At the DFT-HSE06 level, the (11-20) surface plane of Au2Sb (space group P6_3/mmc) (thickness t = 8.3 Å) shows a computed energy gap of 0.0 eV.
According to HISS, the (100) surface plane of silver antimony sulfide (space group Pnma) (thickness t = 12.4 Å) has a computed energy gap of 1.6 eV. Experimentally, bulk AgSbS2 (phase not stated) has a band gap of 1.72 eV.
At the DFT-r2SCAN level, the (101) surface plane of RhTi5Sb2 (space group I4/mcm) (thickness t = 6.9 Å) shows a computed energy gap of 0.0 eV.
At the PBEsol+DMFT level, MoAu4 (space group I4/m) shows a computed energy gap of 0.0 eV.
At the DFT-HSE06 level, the (010) surface plane of Ni2PdP (space group Cmcm) (thickness t = 8.3 Å) shows a computed energy gap of 0.0 eV.
At the DFT-HSE06 level, the (110) surface plane of AgSc4Mg (space group P4/mmm) (thickness t = 9.2 Å) shows a computed energy gap of 0.0 eV.
At the RS-DDH level, SnSi3Se8 (space group C2) shows a computed energy gap of 2.9 eV.
According to rVV10, a freestanding sheet of zirconium monochloride (space group P-3m1) (layer count 3) has a computed energy gap of 0.0 eV.